DFT results

Within r2SCAN, Sn2Cd3STe4 (space group C2/m) is found to have a ΔH_f of -0.37 eV atom⁻¹. As2Ga2S3Te3 (space group R3m) was studied in rev-vdW-DF2, where its ΔH_f equals -0.25 eV atom⁻¹.